Calculated properties

At the GLLB-SC level, PbPtO3 (space group Cmcm, no. 63) shows a harmonic mean of the directional hole effective masses of 0.895 m0. At the HSE06 level, RbCaH3 (space group Pm-3m) (+0.8% biaxial strain in the (001) plane) (remark: doubtful) shows a harmonic mean of the directional hole effective masses of 1.786 m0. According to r²SCAN, Ti2NbVO8F2 (space group Cm, no. 8) (remark: doubtful) has a harmonic mean of the directional hole effective masses of 3.698 m0. At the r²SCAN level, C4H5N3O2 (space group P1, no. 1) (ε_[010] = -1%, uniaxial) shows a harmonic mean of the directional hole effective masses of 1.659 m0. According to r2SCAN+D3(BJ), Sr2TeCl2 (space group P-3m1, no. 164) (remark: doubtful) has a harmonic mean of the directional hole effective masses of 0.830 m0. At the PBEsol level, BeZn4Se5 (space group I-4) (on the lattice of BeCd4Se5) shows a harmonic mean of the directional hole effective masses of 0.220 m0. According to AK13, Al6N2P3As (space group P3m1) has a harmonic mean of the directional hole effective masses of 0.427 m0. According to rev-vdW-DF2, CaB2F8 (space group P-3m1, no. 164) (+0.8% (0001) biaxial strain) (remark: doubtful) has a harmonic mean of the directional hole effective masses of 6.604 m0. At the PBEsol level, Cs3NbO4 (space group I-42m) (on the lattice of Rb3NbO4) shows a harmonic mean of the directional hole effective masses of 1.804 m0. At the GFN1-xTB (tight binding) level, 6H-SiC (space group P63mc, no. 186) (strained +1.8% in shear between [11-20] and [1-100]) shows a harmonic mean of the directional hole effective masses of 1.029 m0, a ΔE vs. the undeformed cell of 1.563 meV per atom and a tangential stress of 2.463 GPa. Experiment gives SiC (6H, P63mc) a hole mass of 1 m_e (p-type, Hall measurements). At the r²SCAN level, Cs4Li3AgTi2Te8 (space group C2) (-2% biaxial strain in the (001) plane) shows a harmonic mean of the directional hole effective masses of 0.897 m0, a ΔE vs. the undeformed cell of 2.938 meV per atom and a half-trace of the in-plane stress tensor (compression negative) of -0.620 GPa. According to GLLB-SC, CsRbK2Sr4Bi4 (space group I4mm, no. 107) has a harmonic mean of the directional hole effective masses of 1.012 m0. According to PBEsol, Mg2Zn3S5 (space group Imm2) has a harmonic mean of the directional hole effective masses of 0.512 m0. According to r²SCAN, SrCa4MgSe6 (space group C2/m, no. 12) has a harmonic mean of the directional hole effective masses of 0.435 m0 and a median of the energy distribution of optical transitions of 6.249 eV. According to PBEsol, Sr3Ga3Ge2NbO14 (space group P321) (remark: doubtful) has a harmonic mean of the directional hole effective masses of 3.185 m0. According to TASK, CdB2GeO6 (space group R-3, no. 148) has a harmonic mean of the directional hole effective masses of 1.441 m0. According to r2SCAN+rVV10, MnGa2S2Se2 (space group P1) has a harmonic mean of the directional hole effective masses of 0.479 m0 and a highest spin moment of any atom of 4.342 Bohr magnetons. According to MS-PBEl, SbGaO3 (space group Pnma, no. 62) (remark: doubtful) has a harmonic mean of the directional hole effective masses of 2.358 m0. According to r²SCAN, Rb3ReO4 (space group Imm2, no. 44) (remark: doubtful) has a harmonic mean of the directional hole effective masses of 3.646 m0. At the PBEsol level, MgGaF5 (space group C2/c, no. 15) (-3.6% biaxial (100) strain at constant perpendicular cell length) shows a harmonic mean of the directional hole effective masses of 3.641 m0, a ΔE vs. the undeformed cell of 23.30 meV per atom and a half-trace of the in-plane stress tensor (compression negative) of -9.360 GPa. According to r2SCAN+rVV10, Sc4Al3N7 (space group R3m, no. 160) has a harmonic mean of the directional hole effective masses of 0.463 m0. According to PBEsol, LaHfNbO6 (space group P312, no. 149) (remark: doubtful) has a harmonic mean of the directional hole effective masses of 1.878 m0. According to LDA, RbHg2GaTe4 (space group I222, no. 23) (same cell size and shape as RbHg2InTe4) (remark: doubtful) has a harmonic mean of the directional hole effective masses of 0.665 m0. According to vdW-DF-cx, La2ZnPtO6 (space group R-3, no. 148) has a harmonic mean of the directional hole effective masses of 1.870 m0. According to LAK, LiHTe (space group Pmc21) (+2.25% biaxial strain in the (100) plane) has a harmonic mean of the directional hole effective masses of 0.621 m0. At the r²SCAN level, Mg2ZnS2Se (space group Cmc21) shows a harmonic mean of the directional hole effective masses of 0.663 m0. At the LDA level, InAl5P2As4 (space group P3m1) (at 0.5 GPa) shows a harmonic mean of the directional hole effective masses of 0.266 m0. According to HISS, C13H10N4O5 (space group C2, no. 5) (-1.5% (010) biaxial strain) (remark: doubtful) has a harmonic mean of the directional hole effective masses of 3.618 m0. At the TASK level, Sn2As2Te5 (space group P-3m1) (remark: doubtful: the gap is so narrow that the bands may be inverted) shows a harmonic mean of the directional hole effective masses of 0.067 m0. At the r²SCAN level, BaZn2Si2O7 (space group Cmcm, no. 63) (strained +1.5% in shear between [100] and [001]) shows a harmonic mean of the directional hole effective masses of 2.607 m0, a median of the energy distribution of optical transitions of 11.96 eV, a ΔE vs. the undeformed cell of 0.507 meV per atom and a tangential stress of 0.788 GPa. According to GLLB-SC, CaIrO3-type Al2O3 (space group Cmcm) has a harmonic mean of the directional hole effective masses of 1.153 m0. According to PBEsol, layered hexagonal MgMoN2 (ε_[11-20] = -0.5%, uniaxial) has a harmonic mean of the directional hole effective masses of 0.415 m0, a ΔE vs. the undeformed cell of 0.444 meV per atom and a uniaxial stress σ (positive in tension) of -2.568 GPa.